Crystal & Case & Theory & Remark & Result \\
\hline
fluorinated monoclinic HfO$_2$(001) surface with 7.6 bridging F atoms per nm² & surface Hf atom (bonded to 4 O and 2 F, and to Cl of the adsorbate; 1.1 Å below the adsorbate-free surface's top heavy atom) beside intact adsorbed ZrCl4, areal coverage of 0.95 per square nanometer & PBEsol ΔSCF on r²SCAN+rVV10 geometries & its lab check passed, but had no case like this; one of several forms of this termination; the surface is metastable, as it has a lower form; less sure for a transition metal in a compound & Hf 4f7/2 CLS relative to the substrate component 0.41 eV \\
bare hexagonal La2O3(0001) & Hf atom (bonded to 4 N, and to O of the surface) of intact adsorbed Hf(NMe2)4, coverage 0.83 per nm² & r²SCAN ΔSCF on r²SCAN+rVV10 geometries & not checked against measurements; a little less sure, as it converged slowly; less sure for a transition metal in a compound & Hf 4f7/2 core-level shift referenced to Hf bound to 4 N in gaseous TDMAH -0.30 eV; ΔE$_{FS}$, final-state Hf 4f7/2 shift relative to Hf with 4 N neighbors in free Hf[N(CH3)2]4 -1.00 eV \\